DFT results

Within DD-r²SCANH, Cs2CeCl6 (cesium cerium chloride) [P-3m1, trigonal] is found to have a computed min. direct gap of 5.106 eV.
ordered Cd0.5Hg0.5Te [P4/mmm, tetragonal] was studied in LDA, where its θD^el equals 193.0 K.
CH6BF4N3 [R3m, rhombohedral] was studied in HSE06+BSE, where its binding energy Eb of the lowest-energy direct exciton equals 2.103 eV, its lowest dipole-allowed exciton energy equals 5.384 eV and its refractive index at 589 nm including excitonic effects equals 1.543.
LiH2OCl [Pmma] was studied in DD-PBE0, where its computed min. direct gap equals 8.896 eV.
Within HSEsol, La3Pt2AuIn3 intermetallic [P-62m, hexagonal] is found to have a cell volume per atom of 24 Å^3/atom.
Within SevenNet-l3i5 (machine-learned potential), VPt3Zn2 [P4/mmm] is found to have a formation energy from the elements of -0.6 eV per atom.
Within r2SCAN, TiMo7 intermetallic [Cmmm, orthorhombic] ((100)-plane biaxial strain: -2%) is found to have a longest Mo–neighbour distance in the first coordination sphere of 2.724 angstrom and an ε⊥ (normal to the (100) plane) of 1.516 %.
CoPt5Zn4 intermetallic [P4/mmm, tetragonal] was studied in HSE06, where its magnetization M equals 0.3 μB per atom.